{"compound": "Ga2BP3", "space_group": "Cm", "system": "(010) surface, 10.9 Å film", "method": "HISS", "remark": "doubtful: it includes the strain energy of another functional's geometry", "surface formation energy [J m⁻²]": 0.99}